Simulation summary

prereaction complex for the ligand exchange WO2Cl2(g) + Al(C2H5)3(g) → WO2(C2H5)Cl(g) + Al(C2H5)2Cl(g), singlet state
functional: ωB97X-D3(BJ)
Al-Cl distance (bond that the reaction forms): 3.92 Å
Al-Cl Mayer bond order (bond that the reaction forms): 0.00

an intermediate of the gas-phase ligand exchange CrO2Cl2 + AlH(CH3)2 → CrH(O)2Cl + Al(CH3)2Cl, singlet, with both the old and the new bonds
functional: ωB97X-D3(BJ)
Al-Cl distance (bond that the reaction forms): 2.22 Å
Al-Cl Mayer bond order (bond that the reaction forms): 0.71

product complex of the gas-phase ligand exchange Ni(tmeda)Cl2 + Al(C2H5)3 → Ni(tmeda)(C2H5)Cl + Al(C2H5)2Cl, triplet; tmeda: tetramethylethylenediamine
functional: ωB97X-D3(BJ)
Al-Cl distance (bond that the reaction forms): 2.24 Å
Al-Cl Mayer bond order (bond that the reaction forms): 0.74

product complex for the gas-phase protonolysis reaction Al(CH3)2Cl + HBr → Al(CH3)2Br + HCl, singlet state
functional: ωB97X-D3(BJ)
Al-Cl distance (bond that the reaction breaks): 2.63 Å
Al-Cl Mayer bond order (bond that the reaction breaks): 0.31
H-Br distance (bond that the reaction breaks): 2.68 Å
H-Br Mayer bond order (bond that the reaction breaks): 0.04
Al-Br distance (bond that the reaction forms): 2.31 Å
Al-Br Mayer bond order (bond that the reaction forms): 0.99